amorphous-phase SiO2, one NO molecule, single-cell bottleneck in a ring containing 8 silicon and 8 oxygen atoms, center-to-nearest-atom distance 2.04 Å in the pristine glass, closest approach 2.47 Å between N and O
functional: r2SCAN+rVV10
remark: a learned potential made the glass; the search can miss sites where the gas takes an electron or reacts
hop length: 6.2 Å
max. net displacement of a matrix atom in the diffusion jump: 0.2 Å